Simulation summary

With PBE+U, we obtain for Pd(100)|MgO|NiO|MgO at −0.2% strain a work function W of 3.47 eV, an ordering energy ΔE of 105 meV, a film force per width F/w of -23.8 N/m and a work of separation of 0.699 J m⁻². With r2SCAN, we obtain for a NiO film on MgO/Ag(100) a work function W of 3.87 eV, an ordering energy ΔE of 107 meV, a film force per width F/w of 4.34 N/m and a work of separation of 0.601 J m⁻².